crystal, functional, remark, result
one W atom adsorbed on the Au(111) slab with an applied equibiaxial tensile strain of 3%, transition-state theory on RPBE with r²SCAN+rVV10's prefactor, "not checked against measurements; a lower site may have been missed; the adatom is metastable, as it's lower once it enters or rearranges the surface", rate per path of hopping in the easiest direction (25 °C) 2.5e+09 s⁻¹; rate per path of hopping in the easiest direction (100 °C) 1e+10 s⁻¹; rate per path of hopping in the easiest direction (250 °C) 5.4e+10 s⁻¹; rate per path of hopping in the easiest direction (400 °C) 1.3e+11 s⁻¹
single Ta atom adsorbed on clean MgO(100), transition-state theory on r²SCAN+rVV10, this method missed its lab check on barriers; assumes that the spin changes freely along the path; functionals disagree on its spin, rate per path of hopping in the easiest direction (25 °C) 650 s⁻¹; rate per path of hopping in the easiest direction (100 °C) 48000 s⁻¹; rate per path of hopping in the easiest direction (250 °C) 6.5e+06 s⁻¹; rate per path of hopping in the easiest direction (400 °C) 9.8e+07 s⁻¹
"a single Sb adatom on Ru(0001), with a full layer of H in fcc hollows", transition-state theory on r²SCAN+rVV10, "this method missed its lab check on barriers; the prefactor is assumed, and may be tenfold off", rate per path of hopping in the easiest direction (25 °C) 3.9e-05 s⁻¹; rate per path of hopping in the easiest direction (100 °C) 0.14 s⁻¹; rate per path of hopping in the easiest direction (250 °C) 1700 s⁻¹; rate per path of hopping in the easiest direction (400 °C) 340000 s⁻¹
single Ge atom adsorbed on clean TaC(100), transition-state theory on r²SCAN+rVV10, this method missed its lab check on barriers, rate per path of hopping in the easiest direction (25 °C) 360 s⁻¹; rate per path of hopping in the easiest direction (100 °C) 31000 s⁻¹; rate per path of hopping in the easiest direction (250 °C) 4.8e+06 s⁻¹; rate per path of hopping in the easiest direction (400 °C) 7.9e+07 s⁻¹
single Ge atom adsorbed on clean AlN(10-10), transition-state theory on r²SCAN+rVV10, "this method missed its lab check on barriers; assumes that the spin changes freely along the path; only a scale, as the barrier is under 3 kT", rate per path of hopping in the easiest direction (400 °C) 1.8e+11 s⁻¹
one Mn adatom on the Mo(110) surface biaxially compressed by 3%, transition-state theory on RPBE with r²SCAN+rVV10's prefactor, not checked against measurements, rate per path of hopping in the easiest direction (25 °C) 1.3e+08 s⁻¹; rate per path of hopping in the easiest direction (100 °C) 9.2e+08 s⁻¹; rate per path of hopping in the easiest direction (250 °C) 8.6e+09 s⁻¹; rate per path of hopping in the easiest direction (400 °C) 2.9e+10 s⁻¹
one Ru atom adsorbed on two Ag monolayers grown pseudomorphically on Pt(111), transition-state theory on r²SCAN+rVV10 with PBEsol's prefactor, "not checked against measurements; the slab's magnetism may be an artefact; the added element's arrangement is assumed; only a scale, as the barrier is under 3 kT", rate per path of hopping in the easiest direction (25 °C) 6.2e+11 s⁻¹; rate per path of hopping in the easiest direction (100 °C) 7.4e+11 s⁻¹; rate per path of hopping in the easiest direction (250 °C) 9e+11 s⁻¹; rate per path of hopping in the easiest direction (400 °C) 1e+12 s⁻¹
single Pt adatom on monolayer WSe2 under 3% of biaxial tension, transition-state theory on PBEsol with r²SCAN+rVV10's prefactor, the same calculation in r2SCAN+rVV10 missed its lab check on barriers, rate per path of hopping in the easiest direction (25 °C) 0.094 s⁻¹; rate per path of hopping in the easiest direction (100 °C) 53 s⁻¹; rate per path of hopping in the easiest direction (250 °C) 71000 s⁻¹; rate per path of hopping in the easiest direction (400 °C) 3.9e+06 s⁻¹
zinc adatom on iron (100), transition-state theory on RPBE, the same calculation in r2SCAN+rVV10 missed its lab check on barriers, rate per path of hopping in the easiest direction (25 °C) 2.8e+08 s⁻¹; rate per path of hopping in the easiest direction (100 °C) 2.2e+09 s⁻¹; rate per path of hopping in the easiest direction (250 °C) 2.3e+10 s⁻¹; rate per path of hopping in the easiest direction (400 °C) 8.5e+10 s⁻¹
a single V adatom on Al(100), transition-state theory on PBEsol with r²SCAN+rVV10's prefactor, the same calculation in r2SCAN+rVV10 missed its lab check on barriers, rate per path of hopping in the easiest direction (25 °C) 0.012 s⁻¹; rate per path of hopping in the easiest direction (100 °C) 10 s⁻¹; rate per path of hopping in the easiest direction (250 °C) 22000 s⁻¹; rate per path of hopping in the easiest direction (400 °C) 1.6e+06 s⁻¹
a single Cl adatom on monolayer WS2, transition-state theory on rev-vdW-DF2, "the same calculation in r2SCAN+rVV10 missed its lab check on barriers; the prefactor is assumed, and may be tenfold off; only a scale, as the barrier is under 3 kT", rate per path of hopping in the easiest direction (400 °C) 7.5e+11 s⁻¹
single Co adatom on bare rutile TiO2(110), transition-state theory on HSE06//r²SCAN+rVV10 with r²SCAN+rVV10's prefactor, "the same calculation in r2SCAN+rVV10 missed its lab check on barriers; the adatom is metastable, as it's lower once it enters or rearranges the surface; the program warned about an electronic state; may depend on the cell and k-mesh; assumes that the spin changes freely along the path; depends on the slab's thickness", rate per path of hopping in the easiest direction (25 °C) 470 s⁻¹; rate per path of hopping in the easiest direction (100 °C) 47000 s⁻¹; rate per path of hopping in the easiest direction (250 °C) 8.9e+06 s⁻¹; rate per path of hopping in the easiest direction (400 °C) 1.6e+08 s⁻¹
one Al adatom on the Ag(111) surface biaxially compressed by 3%, transition-state theory on PBEsol with r²SCAN+rVV10's prefactor, "not checked against measurements; only a scale, as the barrier is under 3 kT", rate per path of hopping in the easiest direction (25 °C) 1.9e+11 s⁻¹; rate per path of hopping in the easiest direction (100 °C) 3.2e+11 s⁻¹; rate per path of hopping in the easiest direction (250 °C) 5.7e+11 s⁻¹; rate per path of hopping in the easiest direction (400 °C) 7.9e+11 s⁻¹
single Ir adatom on monolayer MoSe2, transition-state theory on rev-vdW-DF2 with r²SCAN+rVV10's prefactor, the same calculation in r2SCAN+rVV10 missed its lab check on barriers, rate per path of hopping in the easiest direction (25 °C) 1e-06 s⁻¹; rate per path of hopping in the easiest direction (100 °C) 0.0065 s⁻¹; rate per path of hopping in the easiest direction (250 °C) 140 s⁻¹; rate per path of hopping in the easiest direction (400 °C) 36000 s⁻¹
isolated Sn adatom on a 1T-PtSe2 monolayer, transition-state theory on rev-vdW-DF2 with r²SCAN+rVV10's prefactor, "the same calculation in r2SCAN+rVV10 missed its lab check on barriers; only a scale, as the barrier is under 3 kT", rate per path of hopping in the easiest direction (400 °C) 1.2e+11 s⁻¹
a single W adatom on Ta(110) with Pb in a quarter of its top layer, transition-state theory on PBEsol with r²SCAN+rVV10's prefactor, "not checked against measurements; the adatom is metastable, as it's lower once it enters or rearranges the surface; the added element's arrangement is assumed", rate per path of hopping in the easiest direction (25 °C) 1.4e-15 s⁻¹; rate per path of hopping in the easiest direction (100 °C) 4.3e-10 s⁻¹; rate per path of hopping in the easiest direction (250 °C) 0.00075 s⁻¹; rate per path of hopping in the easiest direction (400 °C) 2.2 s⁻¹
lone Ga adatom on F/Si(111) with every first-layer Si atom bearing one F, transition-state theory on HSE06//r²SCAN+rVV10 with r²SCAN+rVV10's prefactor, "the same calculation in r2SCAN+rVV10 missed its lab check on barriers; the program warned about an electronic state; an idealized termination; only a scale, as the barrier is under 3 kT", rate per path of hopping in the easiest direction (100 °C) 8.9e+10 s⁻¹; rate per path of hopping in the easiest direction (250 °C) 2e+11 s⁻¹; rate per path of hopping in the easiest direction (400 °C) 3e+11 s⁻¹
one Ta atom adsorbed on the Ir(111) slab with an applied equibiaxial tensile strain of 1.5%, transition-state theory on PBEsol with r²SCAN+rVV10's prefactor, not checked against measurements, rate per path of hopping in the easiest direction (25 °C) 210 s⁻¹; rate per path of hopping in the easiest direction (100 °C) 22000 s⁻¹; rate per path of hopping in the easiest direction (250 °C) 4.5e+06 s⁻¹; rate per path of hopping in the easiest direction (400 °C) 8.6e+07 s⁻¹
titanium adatom on hafnium (0001), transition-state theory on r²SCAN+rVV10 with PBEsol's prefactor, this method missed its lab check on barriers; the slab's magnetism may be an artefact, rate per path of hopping in the easiest direction (25 °C) 1.4e+10 s⁻¹; rate per path of hopping in the easiest direction (100 °C) 3.8e+10 s⁻¹
one Pt atom adsorbed on the Co(0001) slab with an applied equibiaxial tensile strain of 3%, transition-state theory on RPBE, "not checked against measurements; only a scale, as the barrier is under 3 kT", rate per path of hopping in the easiest direction (400 °C) 1e+11 s⁻¹
phosphorus adatom on tungsten (211), transition-state theory on PBEsol, the same calculation in r2SCAN+rVV10 missed its lab check on barriers, rate per path of hopping in the easiest direction (25 °C) 370 s⁻¹; rate per path of hopping in the easiest direction (100 °C) 42000 s⁻¹; rate per path of hopping in the easiest direction (250 °C) 9.3e+06 s⁻¹; rate per path of hopping in the easiest direction (400 °C) 1.9e+08 s⁻¹
a single Sb adatom on bare InAs(110), transition-state theory on rev-vdW-DF2 with r²SCAN+rVV10's prefactor, "the same calculation in r2SCAN+rVV10 missed its lab check on barriers; the prefactor is assumed, and may be tenfold off", rate per path of hopping in the easiest direction (25 °C) 4.1e+08 s⁻¹; rate per path of hopping in the easiest direction (100 °C) 2.5e+09 s⁻¹; rate per path of hopping in the easiest direction (250 °C) 1.9e+10 s⁻¹; rate per path of hopping in the easiest direction (400 °C) 5.8e+10 s⁻¹
sodium adatom on rhodium (110), transition-state theory on r²SCAN+rVV10 with PBEsol's prefactor, "this method missed its lab check on barriers; the slab's magnetism may be an artefact; only a scale, as the barrier is under 3 kT", rate per path of hopping in the easiest direction (100 °C) 1.2e+11 s⁻¹; rate per path of hopping in the easiest direction (250 °C) 2.5e+11 s⁻¹; rate per path of hopping in the easiest direction (400 °C) 3.9e+11 s⁻¹
single Cl atom adsorbed on clean RuO2(110), transition-state theory on rev-vdW-DF2, the same calculation in r2SCAN+rVV10 missed its lab check on barriers, rate per path of hopping in the easiest direction (25 °C) 53000 s⁻¹; rate per path of hopping in the easiest direction (100 °C) 1.9e+06 s⁻¹; rate per path of hopping in the easiest direction (250 °C) 1.1e+08 s⁻¹; rate per path of hopping in the easiest direction (400 °C) 1e+09 s⁻¹
iridium adatom on palladium (100), transition-state theory on r²SCAN+rVV10 with PBEsol's prefactor, this method missed its lab check on barriers; the slab's magnetism may be an artefact, rate per path of hopping in the easiest direction (25 °C) 3.8e-10 s⁻¹; rate per path of hopping in the easiest direction (100 °C) 9.2e-06 s⁻¹; rate per path of hopping in the easiest direction (250 °C) 0.93 s⁻¹; rate per path of hopping in the easiest direction (400 °C) 550 s⁻¹
Mn₁ on bare wurtzite ZnO(10-10), transition-state theory on PBEsol with r²SCAN+rVV10's prefactor, "the same calculation in r2SCAN+rVV10 missed its lab check on barriers; the adatom is metastable, as it's lower once it enters or rearranges the surface", rate per path of hopping in the easiest direction (25 °C) 1.9e+07 s⁻¹; rate per path of hopping in the easiest direction (100 °C) 2.2e+08 s⁻¹; rate per path of hopping in the easiest direction (250 °C) 3.7e+09 s⁻¹; rate per path of hopping in the easiest direction (400 °C) 1.7e+10 s⁻¹
a single In adatom on bare monoclinic ZrO2(-111), transition-state theory on r²SCAN+rVV10, this method missed its lab check on barriers, rate per path of hopping in the easiest direction (25 °C) 1.1e+06 s⁻¹; rate per path of hopping in the easiest direction (100 °C) 2e+07 s⁻¹; rate per path of hopping in the easiest direction (250 °C) 5.7e+08 s⁻¹; rate per path of hopping in the easiest direction (400 °C) 3.6e+09 s⁻¹
a single Na adatom on monolayer 1T-PtS2, transition-state theory on rev-vdW-DF2 with r²SCAN+rVV10's prefactor, the same calculation in r2SCAN+rVV10 missed its lab check on barriers, rate per path of hopping in the easiest direction (25 °C) 1.1e+11 s⁻¹
isolated F adatom on a 1T-SnS2 monolayer, transition-state theory on r²SCAN+rVV10, "this method missed its lab check on barriers; the prefactor is assumed, and may be tenfold off", rate per path of hopping in the easiest direction (25 °C) 36000 s⁻¹; rate per path of hopping in the easiest direction (100 °C) 2.1e+06 s⁻¹; rate per path of hopping in the easiest direction (250 °C) 2.2e+08 s⁻¹; rate per path of hopping in the easiest direction (400 °C) 3.2e+09 s⁻¹
"single Ti adatom on bare TiN(111), ending in Ti", transition-state theory on RPBE with rev-vdW-DF2's prefactor, the same calculation in r2SCAN+rVV10 missed its lab check on barriers; the program warned about an electronic state; the slab's magnetism may be an artefact, rate per path of hopping in the easiest direction (25 °C) 5e+10 s⁻¹; rate per path of hopping in the easiest direction (100 °C) 1.1e+11 s⁻¹